First-principles data

Crystal	Symmetry	System	Theory	Density of states within about 0.4 eV of the Fermi level [states/eV per atom]
Ba2Cu4SnSb3	P-4m2	neutral B interstitial, 30-atom cell	HSE06	0.266
zirconium tantalum iridium silicide (ZrTaIr2Si2)	P2_1/m	-	r2SCAN+D3(BJ)-ATM+SOC	0.445